Simulation summary

Na4OI2(001) with a sodium fluoride (100) overlayer, coincidence cell 2 by r2SCAN+rVV10 -> work of separation 0.172 J/m², shortest distance across 2.83 Å, interface dipole -0.255 eV
triclinic Zn2BeP2 (P1) by r2SCAN -> magnetic moment 0.00 μB/atom
Cmcm TiSi2(010) on Pm-3m KZnF3(100) by r2SCAN+rVV10 (remark: this method failed a lab check: work of separation) -> work of separation 1.39 J/m²
Nb3Si2(100)/calcium oxide (100) Schottky contact by r2SCAN+rVV10 with HSE06 band edges (remark: this method failed a lab check: a barrier's change between two metals on one substrate) -> electron barrier 1.47 eV, hole barrier 3.84 eV
rhombohedral NH4Li3CaLu3BeF17 (R3) by r2SCAN -> formation energy -3.29 eV/atom
Zr3Ge(110) with a magnesium(0001) overlayer by r2SCAN+rVV10 -> work of separation 2.22 J/m², shortest distance across 3.01 Å, contact potential 0.136 eV
Zr(0001) on CaF2(110) (fluorite structure) by r2SCAN+rVV10 with HSE06 band edges -> electron barrier 2.85 eV
aluminum phosphide/GaAs0.125P0.625Sb0.25 heterojunction (substrate: GaP(110)) by HSE06+SOC -> electron barrier from the first layer into the second 0.0900 eV, hole barrier from the first layer into the second -1.42 eV, calculated first layer's gap 2.19 eV, calculated second layer's gap 0.867 eV